| Crystal | Space group | System | Functional | Remark | Result |
|---|---|---|---|---|---|
| L12 TiPd3 | - | vanadium replacing Ti, substituted fraction x = 1/8 | r2SCAN meta-GGA | - | spin polarisation in the vicinity of the Fermi level 21.75 %; highest spin moment of any atom 2.025 μB |
| orthorhombic Ti2Pt3 | Cmcm, #63 | - | MEAM (force field) | - | mean atomic volume 15.6 Å3/atom |
| La4BiAs2Te | P2/m | neutral Bi-on-Te antisite, 32-atom cell | DFT-LDA | - | DOS near EF (about ±0.4 eV) 0.283 states/eV per atom |
| trigonal TlPtAsO6 (11-20) surface | P312, #149 | d_slab = 10.2 Å | HSE06 hybrid DFT | - | ionization potential (IP) 7.95 eV |
| tetragonal CaLa2Pt2 | P4/mbm, #127 | neutral Pt self-interstitial, 30-atom supercell, referenced to the pure elements | r2SCAN+SOC | doubtful: it includes the strain energy of another functional's geometry | formation enthalpy -0.31 eV |
| cubic Mg4LaY | F-43m, #216 | Ag replacing Mg, substituted fraction x = 1/32 | r2SCAN meta-GGA | - | energy of substitution -0.27 eV |
| CsMo3Te3 | - | (10-10) slab, ca. 9 Å thick | DFT-LDA | doubtful | workfunction 2.96 eV |
| orthorhombic Ca2BiSbO7 | Imma, #74 | - | SOGGA11 | - | energy relative to the composition-weighted average of Ca2Bi2O7 and Ca2Sb2O7 in their Imma forms 16.02 meV atom⁻¹ |
| hexagonal ordered Ba0.5Sr0.5Rh3Zn2 | P6/mmm, #191 | - | r2SCAN meta-GGA | - | bulk modulus B 123 GPa |
| hexagonal BaAlGaO4 | P63, #173 | - | HSE06 hybrid DFT | - | theoretical bandgap energy 5.25 eV |
| Mg2TiSiN4 | Pmn21 | As substituting for N (site 1 of 3), 1 in 16 | DFT-LDA | - | theoretical maximum gap around the Fermi energy 1.286 eV; theoretical occupied-unoccupied gap 1.286 eV |
| trigonal SrBi2O6 | P-31m, #162 | vanadium replacing Bi, substituted fraction x = 1/6 | r2SCAN meta-GGA | - | energy of substitution -4.98 eV |
| orthorhombic TiV2WN2 (100) surface | Imm2, #44 | d_slab = 7.9 Å | rev-vdW-DF2 | - | DOS near EF (about ±0.2 eV) 0.768 states/eV per atom |
| CaCu4P2 | R-3m | - | HSEsol | - | DOS near EF (about ±0.4 eV) 0.114 states/eV per atom |
| orthorhombic CaMn2NP | Cmcm, #63 | - | r2SCAN meta-GGA | - | mean atomic volume 13.6 Å3/atom |
| Nb4VMn5 | P4/mmm | (110) surface, 6.3 Å film | r2SCAN+rVV10 | doubtful | magnetic moment 0.65 μB/atom |
| Pt3AuAs8 | R-3 | neutral As vacancy (next to 1 As and 3 Pt), 24-atom cell, from the pure elements | SCAN | doubtful: it includes the strain energy of another functional's geometry | formation enthalpy 2.84 eV |
| orthorhombic Cs2CuMnI3Cl3 | Fmm2, #42 | - | M06-SX | - | highest spin moment of any atom 4.522 μB |
| cubic Ti2Ir6B | Fm-3m, #225 | Nb replacing Ti, substituted fraction x = 1/8 | r2SCAN meta-GGA | - | DOS near EF (about ±0.4 eV) 0.394 states/eV per atom |
| orthorhombic Ca2CdCuO4 | Cmmm, #65 | - | PBEsol+DMFT | - | theoretical bandgap energy 0.00 eV |
| monoclinic ordered Hf0.2Zr0.8Se2 | C2/m, #12 | - | PET-OMat-S+D3(BJ) (machine-learned potential) | without LO-TO splitting | highest optical phonon frequency at Γ 255 1/cm |
| rhombohedral BaIrRh2In4 (10-10) surface | R-3m, #166 | d_slab = 6.5 Å | PET-OMat-S (machine-learned potential) | - | surface energy 0.96 J/m² |
| tetragonal MgHfIr2 | P4/mmm, #123 | Cd replacing Mg, substituted fraction x = 1/8 | DFT-LDA | doubtful: it includes the strain energy of another functional's geometry | energy of substitution 1.06 eV |
| monoclinic InSbS2Se | P21/m, #11 | two-dimensional structure, 1-layer slab | HSE06+D3 | - | ionization potential (IP) 6.28 eV |